1. cubic Y2O3, vacancy–nitrogen defect pair (V_Y–N_O), in its lowest form at each charge: HSE06 hybrid DFT (remark: the supercell may bias an open shell's anisotropy; not checked against measurements) minimum eigenvalue of the elastic dipole tensor P(q = +1), electron chemical potential at the VBM (positive for a defect that expands the host) -5.2 eV, intermediate principal double-force moment of the defect (elastic dipole, positive = expansive), charge +1, Fermi level at the top of the valence band 2.6 eV, largest eigenvalue of the defect force-dipole tensor at charge +1, with the Fermi level at the valence band edge (positive when the defect expands the lattice) 3.6 eV